DFT-LDA predicts that cotunnite-type BaI2 has an electron effective mass m* of 0.52 m0.

In experiments on unstrained NbB2 (hexagonal, P6/mmm), a = 3.111 Å and the density is 6.8 g/cm³ (298 K). DFT (PBEsol) gives AlB2-type NbB2 (space group P6/mmm) (-1% uniaxial strain along [0001]) a cell parameter a of 3.103 Å, a lattice parameter c of 3.259 Å, a density of 6.999 g/cm³, a mean NN distance of 2.002 Å, a shortest center-to-vertex distance in the Nb coordination polyhedron of 2.422 Å and a maximum distance from Nb to its first-shell neighbors of 2.422 Å.

As measured, unstrained MgF2 (P42/mnm) has an optical gap of 11.8 eV (single crystal). HSE06 hybrid DFT gives sellaite (MgF2) (+2% strain applied along the [001] axis) a calculated direct gap Eg,dir of 9.232 eV.

DFT-LDA predicts that LiNi2Sn (space group Fm-3m) (in the unit cell of MgNi2Sn) has a density of electronic states g(E) within roughly 0.2 eV on either side of the Fermi level of 0.635 states/eV per atom, a mean magnitude of the group velocity on the Fermi surface of 5.202 10⁵ m/s and a maximum local spin moment of 0.000 μ_B.